Relaxed structures from a DFT study of C on Sb's site at the Sb core of the 30° Shockley partial in AlSb (F-43m)

They can include metastable forms and reference structures, such as a clean host or a free molecule. Learned potentials proposed many of the starting structures, and made any amorphous part.

The defect in the dipole's cell (Al288CSb287, charge -1), relaxed in r2SCAN:
576
Lattice="23.3494 -21.4254 1.0394 22.1577 21.4254 -0.9375 0 0 17.4789" pbc="T T T"
Sb 13.613 10.246 -0.4
Al 16.156 11.13 -0.263
Al 31.35 11.251 -0.331
Sb 18.711 6.651 -0.212
Sb 26.326 6.691 -0.181
Al 21.242 7.545 -0.177
Al 28.843 7.602 -0.24
Sb 21.225 10.224 -0.191
Sb 28.84 10.284 -0.244
Al 23.753 11.115 -0.186
Sb 16.188 13.814 -0.234
Al 18.73 14.7 -0.156
Al 26.281 14.68 -0.179
Al 18.758 3.967 -0.139
Al 26.386 4.013 -0.12
Sb 23.759 13.791 -0.147
Sb 18.807 17.378 -0.063
Sb 26.331 17.353 -0.095
Al 23.989 0.436 0.039
Al 21.352 18.28 -0.037
Sb 14.037 -0.679 0.144
Al 16.476 0.355 0.051
Al 29.262 -3.115 0.251
Sb 31.912 -7.56 0.421
Sb 34.467 -3.904 0.415
Al 13.552 -3.433 0.36
Al 34.446 -6.61 0.523
Al 11.683 -6.201 0.507
C 11.678 -4.191 0.496
Sb 9.261 -7.503 0.638
Al 6.695 -3.202 0.77
Al 37.031 -3.059 0.91
Sb 6.712 -0.5 0.937
Al 4.276 0.47 1.045
Sb 44.908 -0.462 1.167
Al 42.408 0.449 1.234
Sb 4.625 3.129 1.318
Sb 37.196 -0.397 1.367
Al 7.203 3.974 1.391
Sb 7.247 6.663 1.495
Al 37.574 4.099 1.613
Sb 37.611 6.764 1.651
Al 9.793 7.539 1.701
Sb 12.437 3.046 1.827
Sb 35.07 3.268 1.806
Al 32.585 7.647 1.799
Sb 32.568 10.308 1.825
Al 12.345 11.171 1.76
Sb 14.908 6.668 1.866
Sb 30.095 6.695 1.934
Sb 17.431 10.24 1.934
Al 27.543 11.126 1.945
Sb 10.482 -0.793 1.982
Al 14.956 3.985 1.952
Al 30.156 4.016 1.999
Sb 22.523 6.667 2.014
Al 17.442 7.559 1.958
Al 25.046 7.559 2.003
Sb 25.023 10.232 1.992
Al 19.965 11.127 1.991
Sb 19.985 13.806 2.032
Sb 27.543 13.792 1.982
Al 22.516 14.696 2.049
Al 10.711 -3.504 2.143
Sb 32.739 -0.447 2.116
Sb 20.061 3.102 2.066
Sb 27.65 3.113 2.066
Al 22.584 3.993 2.078
Sb 22.584 17.372 2.143
Al 25.116 18.271 2.113
Sb 25.293 -0.458 2.218
Al 12.817 0.41 2.231
Al 20.207 0.432 2.24
Al 27.804 0.439 2.178
Sb 17.699 -0.463 2.29
Sb 20.404 -18.295 2.395
Al 22.926 -17.392 2.358
Sb 22.992 -14.716 2.441
Al 22.978 -6.689 2.448
Sb 15.23 -4.036 2.424
Sb 22.907 -4.016 2.374
Al 17.756 -3.136 2.359
Al 25.432 -3.13 2.379
Al 17.968 -13.794 2.504
Al 25.522 -13.829 2.452
Sb 17.969 -11.126 2.532
Sb 25.546 -11.15 2.483
Al 28.08 -10.266 2.53
Al 20.486 -10.245 2.485
Sb 20.459 -7.573 2.465
Sb 28.071 -7.585 2.5
Sb 30.56 -4.008 2.478
Al 33.089 -3.072 2.53
Al 12.9 -10.17 2.626
Sb 12.851 -7.488 2.603
Al 15.386 -6.693 2.562
Al 30.603 -6.687 2.581
Al 35.054 0.727 2.615
Sb 33.167 -11.185 2.69
Sb 35.718 -7.554 2.741
Al 7.896 -6.736 2.805
Sb 8.087 -4.09 2.824
Al 38.27 -6.697 2.98
Al 8.213 0.374 2.995
Sb 38.332 -4.016 3.071
Al 40.899 -3.139 3.171
Sb 3.092 -0.469 3.235
Al 0.602 0.454 3.301
Sb 41.152 -0.467 3.4
Al 38.654 0.412 3.505
Sb 8.525 3.026 3.554
Sb 38.798 3.116 3.748
Al 36.35 7.666 3.843
Al 11.085 3.894 3.943
Sb 11.077 6.603 3.915
Al 33.866 4.194 4
Sb 33.824 6.835 3.99
Al 13.61 7.546 4.027
Sb 13.614 10.245 3.97
Al 31.31 11.159 4.032
Al 28.83 7.574 4.125
Sb 28.8 10.244 4.123
Al 16.154 11.136 4.108
Sb 16.179 13.822 4.14
Sb 16.25 3.104 4.18
Sb 31.423 3.117 4.171
Al 18.783 3.995 4.235
Al 26.378 3.998 4.245
Sb 18.723 6.673 4.158
Sb 26.316 6.672 4.185
Al 21.254 7.56 4.193
Sb 21.237 10.238 4.176
Al 23.766 11.129 4.18
Sb 23.784 13.807 4.218
Al 18.722 14.702 4.219
Al 26.312 14.7 4.179
Sb 26.426 17.377 4.24
Al 31.517 0.42 4.325
Sb 23.865 3.104 4.272
Sb 18.787 17.38 4.321
Al 21.329 18.28 4.339
Sb 21.515 -0.459 4.412
Sb 29.016 -0.457 4.408
Al 16.387 0.437 4.45
Al 24.022 0.433 4.392
Sb 24.173 -18.292 4.537
Al 26.715 -17.396 4.549
Sb 19.077 -4.016 4.548
Al 21.603 -3.132 4.535
Al 19.146 -17.394 4.596
Sb 26.785 -14.717 4.64
Al 21.729 -13.822 4.634
Sb 24.252 -7.58 4.642
Al 19.188 -6.686 4.648
Sb 26.719 -4.023 4.587
Al 29.247 -3.12 4.628
Sb 13.87 -0.492 4.558
Sb 19.209 -14.714 4.672
Al 29.328 -13.839 4.706
Sb 29.362 -11.151 4.728
Sb 21.745 -11.144 4.666
Al 24.271 -10.257 4.663
Al 16.705 -10.243 4.726
Sb 16.682 -7.58 4.718
Al 26.781 -6.699 4.669
Sb 11.573 -3.999 4.734
Al 14.084 -3.173 4.672
Sb 14.18 -11.093 4.785
Al 31.901 -10.254 4.848
Sb 31.917 -7.557 4.79
Sb 34.485 -3.901 4.781
Al 11.646 -6.677 4.856
Al 34.453 -6.609 4.89
Sb 9.142 -7.605 4.991
Al 6.83 -3.184 5.06
Sb 6.996 -0.495 5.238
Al 35.115 0.727 5.232
Al 37.073 -3.091 5.262
Al 4.468 0.439 5.369
Sb 44.828 -0.461 5.561
Al 42.33 0.453 5.64
Sb 37.431 -0.462 5.718
Sb 4.654 3.114 5.674
Al 7.217 3.975 5.729
Sb 7.257 6.665 5.846
Al 37.598 4.109 5.949
Sb 37.612 6.775 6.01
Sb 35.112 3.246 6.13
Al 9.8 7.541 6.062
Al 12.347 11.175 6.129
Sb 12.404 3.039 6.221
Sb 14.9 6.663 6.242
Al 32.575 7.64 6.204
Sb 32.563 10.295 6.21
Al 14.945 3.976 6.333
Al 30.142 4.012 6.339
Sb 30.084 6.687 6.305
Al 17.44 7.559 6.328
Sb 17.432 10.24 6.301
Al 27.535 11.112 6.319
Sb 20.077 3.112 6.435
Sb 27.638 3.108 6.437
Al 22.597 3.997 6.449
Sb 22.527 6.671 6.383
Al 25.048 7.556 6.371
Sb 25.016 10.228 6.363
Al 19.969 11.127 6.359
Sb 19.995 13.806 6.395
Sb 27.53 13.781 6.358
Al 22.527 14.699 6.41
Al 25.152 18.278 6.448
Sb 32.957 -0.385 6.469
Sb 22.613 17.376 6.49
Sb 17.752 -0.459 6.596
Sb 25.257 -0.465 6.608
Al 20.248 0.442 6.578
Al 27.758 0.434 6.578
Al 22.913 -17.39 6.731
Sb 22.89 -4.017 6.739
Al 25.417 -3.135 6.747
Sb 20.386 -18.292 6.77
Sb 22.985 -14.712 6.813
Al 25.515 -13.819 6.822
Sb 20.455 -7.569 6.838
Al 22.975 -6.69 6.821
Sb 15.367 -4.04 6.849
Sb 30.583 -3.985 6.843
Al 17.861 -3.132 6.758
Al 12.672 0.415 6.801
Al 17.971 -13.794 6.872
Sb 17.966 -11.126 6.904
Sb 25.544 -11.14 6.853
Al 28.081 -10.257 6.901
Al 20.483 -10.243 6.854
Sb 28.079 -7.574 6.869
Al 15.42 -6.711 6.91
Al 30.615 -6.671 6.948
Al 33.118 -3.035 6.888
Al 12.93 -10.273 7.006
Sb 12.917 -7.617 7.002
Sb 33.17 -11.184 7.056
Sb 35.716 -7.551 7.113
Al 10.404 -3.296 7.112
Al 7.888 -6.773 7.205
Sb 7.894 -4.114 7.291
Al 38.265 -6.691 7.362
Sb 38.318 -4.008 7.47
Sb 3.142 -0.459 7.525
Al 40.883 -3.127 7.557
Al 0.642 0.453 7.615
Al 8.023 0.47 7.551
Sb 10.384 -0.687 7.803
Sb 41.06 -0.447 7.824
Al 38.554 0.493 7.965
Sb 8.473 3.102 7.951
Sb 38.777 3.173 8.135
Al 36.355 7.634 8.227
Al 11.063 3.919 8.328
Al 33.863 4.068 8.346
Sb 11.069 6.622 8.29
Sb 13.616 10.252 8.34
Sb 33.847 6.738 8.352
Al 13.607 7.556 8.399
Al 31.297 11.144 8.408
Sb 16.274 3.111 8.548
Sb 31.387 3.138 8.531
Sb 18.73 6.684 8.528
Al 28.823 7.558 8.5
Sb 21.234 10.24 8.549
Sb 28.792 10.228 8.496
Al 16.16 11.135 8.477
Sb 16.193 13.819 8.505
Al 31.597 0.474 8.613
Sb 23.865 3.103 8.648
Al 18.796 4.01 8.601
Al 26.379 3.996 8.62
Sb 26.307 6.669 8.559
Al 21.26 7.564 8.563
Al 23.761 11.125 8.553
Sb 23.769 13.801 8.592
Al 18.736 14.704 8.583
Al 26.293 14.687 8.557
Sb 26.334 17.362 8.639
Sb 29.087 -0.45 8.743
Sb 18.823 17.381 8.676
Al 21.375 18.28 8.703
Sb 21.479 -0.456 8.8
Al 23.989 0.431 8.779
Al 16.568 0.451 8.791
Sb 24.183 -18.293 8.895
Al 26.724 -17.397 8.902
Al 21.629 -3.128 8.925
Sb 14.117 -0.493 8.881
Al 19.144 -17.386 8.977
Sb 19.204 -14.708 9.048
Sb 26.789 -14.718 8.998
Al 21.726 -13.817 9.007
Sb 21.743 -11.139 9.037
Al 24.27 -10.253 9.035
Sb 24.255 -7.576 9.012
Al 19.187 -6.688 9.027
Al 26.785 -6.693 9.038
Sb 19.117 -4.014 8.962
Sb 26.718 -4.016 8.954
Al 29.252 -3.117 8.99
Al 29.334 -13.846 9.066
Sb 29.363 -11.157 9.093
Al 16.701 -10.25 9.103
Sb 16.675 -7.581 9.097
Al 14.136 -3.177 9.051
Sb 14.182 -11.124 9.198
Al 31.901 -10.258 9.216
Sb 31.912 -7.56 9.16
Al 11.688 -6.854 9.24
Sb 11.701 -4.225 9.241
Sb 34.466 -3.903 9.155
Al 34.446 -6.609 9.263
Sb 9.141 -7.629 9.378
Al 6.683 -3.155 9.501
Al 37.031 -3.057 9.65
Sb 6.716 -0.462 9.67
Al 4.267 0.476 9.782
Sb 44.913 -0.461 9.906
Al 42.411 0.449 9.973
Sb 37.195 -0.394 10.106
Sb 4.618 3.136 10.056
Al 7.187 4.003 10.13
Sb 7.243 6.685 10.233
Al 37.571 4.108 10.361
Sb 37.603 6.776 10.41
Al 9.794 7.543 10.442
Sb 35.068 3.271 10.549
Al 32.582 7.63 10.544
Al 12.347 11.173 10.501
Sb 12.442 3.065 10.57
Sb 14.912 6.681 10.608
Sb 32.566 10.288 10.572
Sb 10.449 -0.692 10.739
Al 14.966 4 10.696
Al 30.153 4.007 10.741
Sb 30.091 6.682 10.677
Al 17.448 7.569 10.7
Al 25.046 7.557 10.746
Sb 17.435 10.248 10.676
Sb 25.016 10.23 10.735
Al 19.97 11.133 10.733
Al 27.536 11.116 10.691
Sb 27.534 13.786 10.727
Sb 20.069 3.111 10.809
Sb 27.647 3.107 10.809
Al 22.591 3.996 10.821
Sb 22.524 6.67 10.756
Sb 19.992 13.812 10.772
Al 22.525 14.7 10.791
Sb 32.738 -0.446 10.857
Al 27.802 0.434 10.92
Sb 22.609 17.376 10.89
Al 25.148 18.274 10.875
Sb 17.72 -0.455 11.038
Sb 25.29 -0.462 10.961
Al 12.826 0.436 11.005
Al 20.224 0.441 10.986
Sb 20.404 -18.294 11.134
Al 22.927 -17.392 11.096
Sb 22.898 -4.015 11.13
Al 25.426 -3.133 11.126
Sb 22.991 -14.715 11.179
Al 17.964 -13.794 11.25
Al 25.522 -13.828 11.19
Sb 25.544 -11.149 11.221
Al 20.482 -10.243 11.228
Sb 20.459 -7.57 11.213
Sb 28.069 -7.586 11.239
Al 22.979 -6.689 11.192
Sb 30.557 -4.008 11.216
Al 17.858 -3.13 11.155
Sb 17.964 -11.126 11.282
Al 28.079 -10.267 11.268
Al 15.414 -6.705 11.294
Al 30.602 -6.687 11.319
Sb 15.361 -4.033 11.258
Al 33.086 -3.071 11.269
Sb 33.169 -11.181 11.429
Al 12.93 -10.267 11.42
Al 10.433 -3.298 11.431
Al 35.053 0.729 11.356
Sb 12.913 -7.609 11.457
Sb 35.72 -7.552 11.48
Al 7.892 -6.762 11.586
Sb 7.914 -4.099 11.642
Al 38.272 -6.695 11.719
Al 8.183 0.443 11.743
Sb 38.336 -4.014 11.808
Al 40.905 -3.139 11.907
Sb 3.101 -0.466 11.98
Al 0.606 0.453 12.041
Sb 41.154 -0.467 12.139
Al 38.655 0.412 12.243
Sb 8.508 3.074 12.299
Sb 38.8 3.116 12.489
Al 36.35 7.669 12.62
Al 11.084 3.898 12.691
Al 33.866 4.195 12.746
Sb 11.077 6.607 12.658
Sb 33.823 6.836 12.74
Sb 13.615 10.246 12.712
Al 13.61 7.548 12.771
Al 16.154 11.137 12.849
Al 31.31 11.159 12.776
Sb 16.247 3.101 12.922
Sb 31.423 3.118 12.915
Sb 18.722 6.672 12.9
Sb 26.316 6.672 12.928
Al 21.253 7.559 12.935
Al 28.83 7.574 12.866
Sb 21.237 10.237 12.919
Sb 28.801 10.244 12.866
Al 23.766 11.129 12.926
Sb 16.18 13.823 12.879
Al 26.313 14.699 12.934
Sb 23.865 3.104 13.016
Al 18.78 3.994 12.976
Al 26.378 3.998 12.987
Sb 23.785 13.807 12.963
Al 18.723 14.702 12.958
Sb 26.431 17.377 13.033
Sb 29.016 -0.457 13.15
Al 24.022 0.432 13.137
Al 31.517 0.421 13.067
Sb 18.79 17.38 13.058
Al 21.334 18.279 13.079
Sb 21.517 -0.46 13.163
Al 16.384 0.432 13.19
Sb 24.173 -18.292 13.276
Al 19.147 -17.394 13.337
Al 26.713 -17.393 13.292
Sb 26.72 -4.024 13.329
Al 21.608 -3.133 13.309
Sb 13.865 -0.497 13.314
Sb 19.21 -14.714 13.414
Sb 26.785 -14.715 13.38
Al 21.73 -13.822 13.374
Sb 21.746 -11.144 13.407
Al 24.272 -10.258 13.404
Sb 24.252 -7.581 13.385
Al 19.189 -6.685 13.4
Al 26.782 -6.7 13.411
Sb 19.084 -4.015 13.368
Al 29.248 -3.121 13.368
Al 29.327 -13.836 13.452
Sb 29.362 -11.149 13.469
Al 16.703 -10.237 13.479
Sb 16.681 -7.573 13.472
Sb 31.917 -7.556 13.529
Sb 34.485 -3.901 13.518
Al 14.075 -3.18 13.45
Sb 14.18 -11.09 13.611
Al 31.901 -10.253 13.588
Al 11.645 -6.668 13.64
Al 34.453 -6.608 13.629
Sb 9.143 -7.605 13.762
Sb 11.571 -3.989 13.774
Al 6.83 -3.173 13.922
Al 37.073 -3.092 13.998
Sb 6.997 -0.485 13.986
Al 35.115 0.727 13.973
Al 4.469 0.441 14.12
Sb 44.831 -0.462 14.301
Al 42.332 0.451 14.379
Sb 4.651 3.117 14.418
Sb 37.431 -0.464 14.455
Al 7.214 3.976 14.492
Sb 7.256 6.665 14.596
Al 37.602 4.101 14.695
Sb 37.62 6.765 14.767
Al 9.799 7.541 14.806
Sb 35.114 3.245 14.872
Al 12.345 11.174 14.87
Sb 12.393 3.012 14.963
Sb 14.894 6.647 14.984
Sb 30.09 6.701 15.047
Al 32.579 7.66 14.95
Sb 17.427 10.231 15.042
Sb 32.567 10.319 14.958
Al 14.93 3.956 15.077
Al 30.145 4.023 15.081
Sb 22.524 6.666 15.125
Al 17.431 7.548 15.07
Al 25.047 7.556 15.113
Sb 25.02 10.228 15.106
Al 19.963 11.121 15.1
Al 27.54 11.117 15.065
Sb 19.989 13.8 15.136
Sb 27.532 13.782 15.106
Sb 32.958 -0.385 15.21
Sb 20.066 3.101 15.177
Sb 27.642 3.114 15.178
Al 22.588 3.992 15.191
Al 22.52 14.695 15.153
Sb 22.597 17.372 15.238
Al 25.13 18.276 15.211
Sb 17.73 -0.474 15.341
Al 20.23 0.43 15.322
Al 27.762 0.44 15.32
Sb 25.262 -0.462 15.35
Sb 20.388 -18.294 15.509
Al 22.915 -17.391 15.471
Sb 22.904 -4.018 15.496
Al 17.757 -3.144 15.548
Al 25.428 -3.133 15.494
Sb 22.988 -14.714 15.552
Al 17.974 -13.791 15.614
Al 25.517 -13.82 15.564
Sb 25.547 -11.142 15.592
Al 28.083 -10.258 15.643
Al 20.487 -10.244 15.597
Sb 20.457 -7.572 15.586
Sb 28.081 -7.575 15.61
Al 15.387 -6.683 15.643
Al 22.976 -6.692 15.565
Sb 30.587 -3.986 15.582
Al 33.121 -3.036 15.627
Al 12.655 0.382 15.573
Sb 17.97 -11.123 15.651
Al 30.616 -6.671 15.688
Sb 15.227 -4.025 15.704
Sb 33.169 -11.184 15.797
Al 12.902 -10.164 15.802
Sb 35.715 -7.551 15.853
Sb 12.86 -7.483 15.857
Al 7.885 -6.757 15.986
Al 38.264 -6.692 16.101
Sb 8.027 -4.109 16.102
Sb 38.315 -4.009 16.208
Al 40.88 -3.129 16.292
Sb 3.14 -0.462 16.272
Al 8.05 0.407 16.309
Al 10.654 -3.499 16.394
Al 0.642 0.454 16.357
Sb 10.402 -0.785 16.564
Sb 41.063 -0.451 16.561
Al 38.556 0.484 16.703
Sb 8.485 3.057 16.691
Sb 38.784 3.161 16.874
Sb 11.067 6.612 17.029
Al 36.352 7.65 16.966
Al 11.062 3.907 17.068
Al 33.865 4.073 17.085
Sb 33.849 6.745 17.092
Al 13.603 7.548 17.138
Sb 16.232 3.039 17.288
Sb 31.39 3.142 17.271
Al 31.6 0.478 17.352
Sb 23.87 3.111 17.386
Sb 21.476 -0.454 17.539
Sb 29.091 -0.447 17.483
Sb 24.183 -18.293 17.636
Al 26.724 -17.399 17.648
Al 19.147 -17.388 17.715
Sb 26.79 -14.72 17.74
Al 21.73 -13.82 17.746
Sb 19.097 -4.017 17.699
Sb 26.731 -4.015 17.695
Al 21.614 -3.126 17.664
Sb 19.21 -14.71 17.786
Al 29.335 -13.85 17.815
Sb 29.363 -11.16 17.837
Sb 21.75 -11.143 17.777
Al 24.275 -10.255 17.775
Al 16.699 -10.231 17.842
Sb 16.654 -7.565 17.834
Sb 24.26 -7.579 17.753
Al 19.169 -6.69 17.766
Al 26.789 -6.692 17.778
Sb 14.179 -11.103 17.936
Al 31.901 -10.259 17.957
